Q: What does r2SCAN meta-GGA give for HfNaS2 [R-3m]?
A: The volume is 19.3 Å³/atom.

Q: What does LC-ωPBE give for BiAgCaBa [F-43m]?
A: The computed smallest direct gap is 3.219 eV.

Task: estimate the vdW-DF-C09 result for In3GaP3Bi [Pmm2].
Answer: density of states within about 0.2 eV of the Fermi level 0.047 states/eV per atom

Task: estimate the HSE06 hybrid DFT result for SnAuCu [F-43m] (remark: doubtful: it includes the strain energy of another functional's geometry).
Answer: formation energy -0.03 eV/atom

Q: What does rVV10 give for ordered SiSbTe0.5Se2.5 [P1] (at 1 GPa) (remark: without LO-TO splitting)?
A: The highest zone-center phonon frequency is 505 cm-1.

Task: estimate the BLYP result for ZrPtZn [P-62m] (remark: doubtful: it includes the strain energy of another functional's geometry).
Answer: formation energy -0.85 eV/atom

Q: What does OFR2 give for HfSe [P63/mmc]?
A: The density of states within about 0.2 eV of the Fermi level is 0.279 states/eV per atom and the mean Fermi velocity is 5.353 10⁵ m/s.

Q: What does DFT-LDA give for AlNiRuTi [F-43m] (remark: without LO-TO splitting)?
A: The highest zone-center phonon frequency is 333 cm-1.

Task: estimate the DFT (PBEsol) result for MgAg2SiSe4 [I-42m] (-1.5% uniaxial strain along [001]) (remark: without LO-TO splitting).
Answer: highest zone-center phonon frequency 400 cm-1

Task: estimate the HSE12s result for Cu2LiSbS4 [I-4].
Answer: mean electron effective mass 0.28 m_e

Q: What does TASK give for NbKS3 [Amm2]?
A: The mean electron effective mass is 0.33 m_e.

Task: estimate the vdW-DF-C09 result for Ag2Ti [P4/nmm].
Answer: formation energy -0.05 eV/atom